Task: estimate the DFT-HSE06 result for strontium- and zirconium-codoped wurtzite AlN, with 12.5% and 12.5% of cation sites occupied, respectively (stress-free, one quasi-random Al36Sr6Zr6N48 cell) (remark: this method missed its lab check).
Answer: calculated band gap (counting any defect levels) 2.34 eV

Q: What does HSE06 on r2SCAN+rVV10 geometries give for ZrO2:Cd (Pca2₁, 3.12% cation-site substitution, 1.56% of O sites vacant for charge balance) (stress-free, one quasi-random Zr31CdO63 cell, uniform polarization reversal with the polar and spacer layers swapping roles)?
A: The calculated band gap (at the transition state) is 4.98 eV.